DFT results

fragmentation of adsorbed Ni(PF3)3 into Ni(PF3)2 and PF3 adspecies on Si-terminated NiSi2(111) by harmonic transition-state theory on optB88-vdW//rev-vdW-DF2 (remark: the same calculation in rev-vdW-DF2 missed its lab check on barriers; the saddle has no imaginary mode on a rigid slab) → log10 of the forward rate constant in s⁻¹ (200 °C) 11.4, log10 of the forward rate constant in s⁻¹ (300 °C) 11.6, log10 of the forward rate constant in s⁻¹ (400 °C) 11.8, log10 of the backward rate constant in s⁻¹ (300 °C, per site at unit coverages) 10.4
gaseous tris(dimethylamido)(isopropyl)tin (Sn(iPr)(NMe2)3), C atom (bonded to H, 2 C and Sn), isolated molecule by RPBE ΔSCF on r²SCAN+rVV10 geometries → core-level C 1s binding energy (from the vacuum level, calibrated to one measured line) 289.89 eV, core-level C 1s binding-energy shift (relative to C bonded to 4 H in gaseous CH4) -0.95 eV
alpha-quartz silica, hydrogen-oxygen pair (H(i)–O(i)), spin magnetic moments of 1 and 0 μB in charge states 0 and -1, respectively, metastable in charge state 0 by DD-r²SCAN → transition level above valence band (0/-1) 4.59 eV, transition level below conduction band (0/-1) 5.99 eV
H2 adsorbed on Ru(0001) precovered with 1.9 dmpd per nm², 1.59 nm² cell, dmpd: 2,4-dimethylpentadienyl by optB88-vdW//rev-vdW-DF2 (remark: the same calculation in rev-vdW-DF2 missed its lab check on clean surfaces; an adsorbed state may be short-lived; it may split as it lands; the clean surface's cell may differ in width) → change in adsorption energy from the clean surface (positive if weaker) 0.26 eV